Q: What does r2SCAN on HSE06 geometries give for an Al–vacancy defect pair (Al(Si)–v(O)) in zircon-type ZrSiO₄ (charge +2, spin 1/2, about C1 symmetry, nucleus: Zr with 8 O at 2.11 to 2.31 Å, 2.18 Å from the atom with the most spin)?
A: The quadrupole coupling eQVzz/h of ⁹¹Zr is -21.5 MHz and the net spin on the atom (in its Voronoi cell) is -0.011 electrons.

Task: estimate the HSE06 result for a Mg–H defect pair (Mg(Zr)–Hᵢ) in monoclinic zirconia (space group P2₁/c) (charge 0, spin 1/2, about C1 symmetry, nucleus: Zr with 7 O at 2.08 to 2.19 Å, 2.08 Å from the atom with the most spin) (remark: this charge is never the stable one).
Answer: quadrupole coupling eQVzz/h of ⁹¹Zr -37.1 MHz, field-gradient asymmetry η 0.44, net spin on the atom (in its Voronoi cell) -0.019 electrons, net s spin on the atom (in its PAW sphere) -0.003 electrons, net p spin on the atom (in its PAW sphere) -0.001 electrons and net d spin on the atom (in its PAW sphere) -0.015 electrons

Q: What does PBEsol on HSE06 geometries give for a Mg–Y defect pair (Mg(Hf)–Y(Hf)) in ordered Hf₀.₅Zr₀.₅O₂ (space group Pc) (polar orthorhombic phase, Hf and Zr in alternate (001) planes, charge 0, spin 1/2, about C1 symmetry, nucleus: Zr with 7 O at 2.06 to 2.27 Å, 2.1 Å from the atom with the most spin) (remark: a lower, rearranged state exists)?
A: The quadrupole coupling eQVzz/h of ⁹¹Zr is -43.1 MHz and the net spin on the atom (in its Voronoi cell) is -0.005 electrons.

Q: What does PBEsol on HSE06 geometries give for a Ti–Zr defect pair (Ti(Al)–Zr(Al)) in wurtzite aluminum nitride (charge 0, spin 1, about Cs symmetry, nucleus: Zr with 5 N at 2.03 to 2.70 Å, part of the defect, 2.81 Å from the atom with the most spin) (remark: not checked against measurements; the ground state is unsure; the sign means little, as η is near 1)?
A: The quadrupole coupling eQVzz/h of ⁹¹Zr is 33.5 MHz.

Q: What does r2SCAN on HSE06 geometries give for a Ge–Zr defect pair (Ge(Al)–Zr(Al)) in corundum (alumina) (charge -1, spin 1/2, about C3 symmetry, nucleus: Zr with 6 O at 2.01 to 2.18 Å, part of the defect, 2.68 Å from the atom with the most spin)?
A: The quadrupole coupling eQVzz/h of ⁹¹Zr is -9.99 MHz and the net spin on the atom (in its Voronoi cell) is 0.192 electrons.

Task: estimate the HSE06 result for a Zr–Zr defect pair (Zr(Si)–Zr(Si)) in α-quartz silica (charge -1, spin 1/2, about C1 symmetry, nucleus: Zr with 4 O at 1.93 to 1.97 Å, part of the defect, 3.06 Å from the atom with the most spin) (remark: not checked against measurements; a lower, rearranged state exists).
Answer: quadrupole coupling eQVzz/h of ⁹¹Zr 38.6 MHz and field-gradient asymmetry η 0.46

Task: estimate the PBEsol on HSE06 geometries result for Zr on Ga's site in zinc-blende GaAs (space group F-43m) (charge 0, spin 1/2, about D2 symmetry, nucleus: Zr with 4 As at 2.61 Å, part of the defect and with the most spin) (remark: not checked against measurements).
Answer: quadrupole coupling eQVzz/h of ⁹¹Zr -24.5 MHz